Computed values

| Formula | Space group | Case | Theory | Result |
|---|---|---|---|---|
| PdAg₂ | Pnma, No. 62 | - | HISS | calculated band gap 0.0 eV |
| AgCuAl₂Te₄ | I4̄2m, No. 121 | - | PBEsol | directionally averaged hole effective mass (harmonic mean) 0.204 m_e; modulus of rigidity (Hill average) 20.55 GPa; Young's modulus (Voigt–Reuss–Hill average) 54.73 GPa; stiffness matrix element C11 71.45 GPa; stiffness matrix element C12 46.54 GPa; stiffness matrix element C13 45.07 GPa |
| TlTaF₆ (110) surface | Fm3̄m, No. 225 | slab thickness = 10.0 Å | HSE06 | electron affinity 3.1 eV |
| Co₄NiAg₃ | Cmmm, No. 65 | - | PET-OMat-S (machine-learned potential) | Debye temperature from elastic wave velocities 294.6 K |